{"compound": "monoclinic C7H4AgNO5", "space_group": "P21/c, No. 14", "method": "r2SCAN+rVV10", "hole effective mass along a [m_e]": 1.5, "out-of-plane hole effective mass (⊥ ab) [m_e]": 26}
{"compound": "orthorhombic ferric niobate", "space_group": "Pnc2, No. 30", "method": "r2SCAN+U", "effective hole mass along the crystallographic c axis [m_e]": 1.2, "hole effective mass along a [m_e]": 2.5, "effective mass of holes in the b direction [m_e]": 2.7}
{"compound": "rhombohedral K3AuS2 (potassium gold sulfide)", "space_group": "R-3c, No. 167", "method": "r2SCAN+rVV10", "mh* (ab plane) [m_e]": 24, "effective hole mass along the crystallographic c axis [m_e]": 4.8}
{"compound": "monoclinic CsAlSe2 (cesium aluminum selenide)", "space_group": "C2/c, No. 15", "method": "r2SCAN+rVV10", "effective hole mass along the crystallographic c axis [m_e]": 1.0, "mh* normal to the bc plane [m_e]": 1.3, "effective mass of holes in the b direction [m_e]": 32}
{"compound": "triclinic PdInF6 (palladium indium fluoride)", "space_group": "P-1, No. 2", "method": "r2SCAN", "hole effective mass at 19° from the normal to the bc plane [m_e]": 7.0, "hole effective mass mh* at 16° from [001] [m_e]": 17, "effective hole mass along a direction 12 degrees from the crystallographic b axis [m_e]": 35}
{"compound": "La2AuS4", "space_group": "P21/c", "method": "r2SCAN", "hole effective mass at 8° from the normal to the ab plane [m_e]": 1.1, "effective mass of holes in the b direction [m_e]": 2.0, "valence-band hole effective mass at an angle of 8° to a [m_e]": 2.2}
{"compound": "Bi3GaSe6", "space_group": "Cmc21", "method": "r2SCAN+rVV10", "effective hole mass along the crystallographic c axis [m_e]": 0.49, "hole effective mass along a [m_e]": 2.5, "effective mass of holes in the b direction [m_e]": 4.8}
{"compound": "trigonal RbPbMn2Cl8 (rubidium lead manganese chloride)", "space_group": "P-3, No. 147", "method": "r2SCAN+U+rVV10", "mh* (ab plane) [m_e]": 5.5, "effective hole mass along the crystallographic c axis [m_e]": 4.8}